We ran LC-ωPBE + transition-state theory with a kT/h prefactor on a near-interface Si dangling bond with three O neighbours in SiO2/Si(001) (model 2) (2.6 Å into the amorphous SiO2 from interface 1, total charge 0, reaction: Si• + H2O → Si-OH + H) (remark: one path at one site in one model; the bonds that change differ from those named; the products have a lower arrangement; not checked against measurements) and found that its log10 of the reverse-reaction rate per second with zero-point vibrational energy correction, 125 °C is -3.2 and its log10 of the reverse-reaction rate per second with zero-point vibrational energy correction, 400 °C is 3.6.
When the SiF4 + GeH3 → SiF3 + GeH3F TS (abstraction, gas phase) (doublet path) is calculated with ωB97X-D3(BJ), the length of the Si-F bond being cleaved is 2.03 Å, the Mayer bond order (MBO) of the Si–F bond being broken is 0.41, the d(Ge–F) of the forming bond is 1.88 Å and the MBO(Ge···F) for the bond being formed is 0.58.